Simulation summary

Formula & Symmetry & Case & Theory & Formation energy [eV] \\
\hline
Si & P2221 & neutral Si vacancy (site 5 of 7), 72-atom cell, from the pure elements & r²SCAN & 3.8 \\